CaCo4P3 in P4/mmm
functional: r2SCAN
B0: 93 GPa

EuN4NbZr2 in P6_3/mmc
functional: r2SCAN
B0: 218 GPa

BeN2Ta in P6_3mc
functional: r2SCAN
B0: 262 GPa

K2NiO2 in I4/mmm
functional: r2SCAN
B0: 34 GPa